DFT results

- gas-phase reaction Cr(CO)5(NCMe) → Cr(CO)4(NCMe) + CO, NCMe: acetonitrile: r²SCAN-D4//PBE0-D3(BJ) (remark: this method missed its lab check) ΔH<sub>diss</sub>(298 K) of the bond 167.4 kJ mol⁻¹
- Ni(CH<sub>2</sub>CHCH)(ads) → Ni(ads) + CH<sub>2</sub>CHCH(ads) on NiSi(111) with mixed Ni/Si termination: harmonic transition-state theory on RPBE//rev-vdW-DF2 (remark: the saddle has no imaginary mode on a rigid slab) log10 k<sub>fwd</sub> (s⁻¹) at 200 °C 4.9, log10 k<sub>fwd</sub> (s⁻¹) at 300 °C 6.2, log10 k<sub>fwd</sub> (s⁻¹) at 400 °C 7.2, log10 of the reverse rate constant in s⁻¹ at 300 °C, per site at unit coverages 5.3
- reaction Mo(N(CH3)2)4(NH)* → Mo(N(CH3)2)4* + NH* on Mo/N-terminated β-Mo2N(001): r²SCAN+rVV10//rev-vdW-DF2 (remark: this method puts whole depositions too far uphill; may include the slab's own magnetism) ΔE<sub>rxn</sub> (species adsorbed separately) 0.15 eV
- gaseous Al(SH)2, name: bis(sulfanyl)aluminium: binary-encounter-Bethe (BEB) theory on Hartree-Fock orbitals with an ωB97M-V threshold (remark: not checked against measurements) total electron-impact ionization cross section at 8 eV 0.0183 Å², total electron-impact ionization cross section at 10 eV 0.408 Å², total electron-impact ionization cross section at 12 eV 1.26 Å², total electron-impact ionization cross section at 15 eV 3.12 Å², total electron-impact ionization cross section at 20 eV 6.08 Å², total electron-impact ionization cross section at 30 eV 9.38 Å²
- cubic Y<sub>2</sub>O<sub>3</sub>, diffusion of yttrium-site aluminum via yttrium vacancies, path: the lowest for long-range travel, charge -3: DFT-r2SCAN (remark: a rival form or path lies close; not checked against measurements) migration energy E<sub>m</sub> at ΔV/V<sub>0</sub> = -1.5% (hydrostatic) 2.303 eV, migration energy E<sub>m</sub> at ΔV/V<sub>0</sub> = +1.5% (hydrostatic) 2.129 eV, migration energy at -2% biaxial strain in the (001) plane for the most favorable orientation 2.201 eV, migration energy at +2% biaxial strain in the (001) plane for the most favorable orientation 2.107 eV, E<sub>m</sub> under [110] uniaxial stress at -1% strain (most favourable orientation) 2.209 eV, E<sub>m</sub> under [110] uniaxial stress at +1% strain (most favourable orientation) 2.281 eV
- reactant complex of the gas-phase abstraction Ir(MeCp)(chd) + CH3 → Ir(cyclo[C(CH2)CHCHCHCH])(chd) + CH4, doublet; chd: 1,3-cyclohexadiene: ωB97M-V//ωB97X-D3(BJ) (remark: not checked against measurements) enthalpy relative to the separated reactants at 298 K -2.5 kJ mol⁻¹
- amorphous SiCN:H with a hydrogen content of 39 at.% (simulation cell Si<sub>36</sub>N<sub>22</sub>C<sub>28</sub>H<sub>54</sub>), reaction Si-C + NH3 → Si-NH2 + H-C of one molecule with one Si-C bond, at one 1.96 Å Si–C linkage selected for a low-energy saddle point, target Si bonded to 1 N and 3 C, leaving C to 1 H and 3 Si, with Si–C–X angles of 102°, 111° and 121°: PBE0-D3(BJ) on r²SCAN+rVV10 geometries (remark: the same calculation in r2SCAN+rVV10 missed its lab check on reaction energies; the glass is a bond-switching model) Δ<sub>r</sub>E relative to the infinitely separated molecule and glass, negative if exoergic -0.87 eV
- amorphous In-Ga-Zn-O (In:Ga:Zn = 1:2:1), 18 In atoms, pristine, quenched model 2: DFT-r2SCAN (remark: such values missed their lab check, which had only other elements; a learned potential made the glass) average magnitude of the ¹¹⁵In quadrupole coupling constant C_Q over all In atoms 216 MHz, mean absolute ¹¹⁵In quadrupolar coupling constant C_Q over the 10 sites coordinated by 5 O atoms 226 MHz, mean absolute ¹¹⁵In quadrupolar coupling constant C_Q over the 6 sites coordinated by 6 O atoms 186 MHz
- LuNiAl (P-62m), r2SCAN structure: DFT-PBEsol ballistic conductance per unit area across the (0001) plane 0.791 ×10¹⁵ S/m², ballistic conductance per unit area across the (10-10) plane 0.431 ×10¹⁵ S/m², ballistic conductance per unit area across the (11-20) plane 0.438 ×10¹⁵ S/m², ballistic conductance per unit area across the (10-11) plane 0.762 ×10¹⁵ S/m²
- excess oxygen atom in a-Ti<sub>35</sub>Al<sub>15</sub>N<sub>50</sub>, in one cell, at the most stable site, with nearby atoms Al 1.78, Ti 1.95, Ti 2.37, Ti 2.45 Å away: DFT-r2SCAN (remark: a most stable site has a host atom moved to another place, and a lower one may have been missed; a learned potential made the glass) oxygen vibrational wavenumber in the fixed host (lowest of three modes) 279 cm^-1, frequency of the second-lowest of the three oxygen vibrational modes with the host held fixed 483 cm^-1, highest of the three normal-mode frequencies of oxygen in a rigid host 561 cm^-1
- reaction acac* → CH3C(O)CHC(CH2)O* + H* on Si-terminated CoSi2(111), acac: acetylacetonate: harmonic transition-state theory on rev-vdW-DF2 (remark: this method missed its lab check on barriers) log10 k<sub>fwd</sub> (s⁻¹) at 200 °C 6.9, log10 k<sub>fwd</sub> (s⁻¹) at 300 °C 7.7, log10 k<sub>fwd</sub> (s⁻¹) at 400 °C 8.3, log10 of the reverse rate constant in s⁻¹ at 300 °C, per site at unit coverages 5.6
- Cl-passivated Si(001)-(2×1), reaction SiH4(g) + Cl* → H* + SiH3Cl(g) (exchange with a surface group; the two bonds swap partners) at a surface Ge atom next to Si, 2.36 nm² simulation cell: transition-state theory on RPBE//r²SCAN+rVV10 (remark: not checked against measurements; other bonds change too) log₁₀ of the rate of crossing the barrier from the gas, per free site, in s⁻¹, at p = 1 Torr and T = 400 °C -13.0, log₁₀ of the rate of crossing the barrier from the gas, per free site, in s⁻¹, at p = 1 Torr and T = 600 °C -9.3, log₁₀ of the rate of crossing the barrier from the gas, per free site, in s⁻¹, at p = 1 Torr and T = 800 °C -6.9, log₁₀ of the rate of crossing the barrier from the gas, per free site, in s⁻¹, at p = 1 Torr and T = 1000 °C -5.3